TiGeSi2N4O2 (P1, triclinic) by HSE06 (remark: doubtful: it includes the strain energy of another functional's geometry) → enthalpy of mixing ΔH_mix from the Cc end members GeSiN2O and TiSiN2O 9.760 meV atom⁻¹